First-principles data

[GGA-PBEsol] rutile-type RuO₂, +0.5% uniaxial strain along [100]: electron-phonon coupling parameter = 0.916, electronic MFP λe (T = 300 K) = 4.346 nm
[r2SCAN+D4] Cu₂Cs₂Cl₂IBr [Amm2, No. 38]: electron effective mass = 0.33 m_e
[GGA-PBEsol] Rh₃NbTi₂ [P4/mmm, No. 123]: electronic DOS in a window of about ±0.2 eV centered on the Fermi energy = 0.995 states/eV per atom, Voigt–Reuss–Hill shear modulus = 67.41 GPa, VRH-averaged elastic modulus E = 183.6 GPa, stiffness matrix element C11 = 332.1 GPa, stiffness matrix element C12 = 125.3 GPa, stiffness matrix element C13 = 198.1 GPa
[GGA-PBEsol] Au₄SnSiBi₄ [Pm, No. 6]: V/N = 25.1 Å^3/atom
[GGA-PBEsol] Zn2SeTe [P-4m2]: V/N = 25.0 Å^3/atom
[DFT-LDA] AuCu3 [Pmm2]: ΔEf = 0.01 eV/atom; vs expt.: AuCu3 (phase not stated): formation enthalpy -27.5 kJ/mol (298 K)
[r²SCAN] Fe₂Nb [I4/mmm, No. 139]: net magnetization = 1.24 μB/atom
[r²SCAN] MgZnO2 [R3m], at 4 GPa: unit-cell edge length a = 3.199 Å, unit-cell parameter c = 15.56 Å, mass density = 4.397 g/cm^3, mean nearest-neighbor separation = 1.949 Å, mean bond length between the Zn site and its 4 nearest neighbours = 1.962 Å
[r²SCAN] Au₄Mn [I4/m, No. 87], on the lattice of TiAu4: lowest Γ-point phonon frequency excluding acoustic modes (imaginary reported as negative) = 59.22 cm^-1
[optB86b-vdW] WVZr₂ [R3̄m, No. 166]: net magnetization = 0.00 μB/atom
[rev-vdW-DF2] SiAsS [P1̄, No. 2]: Voigt–Reuss–Hill shear modulus = 14.86 GPa, VRH-averaged elastic modulus E = 37.07 GPa, ν (Hill average) = 0.247
[r²SCAN] ScTeH [P-6m2]: reciprocal of the direction-averaged inverse hole effective mass = 0.135 m_e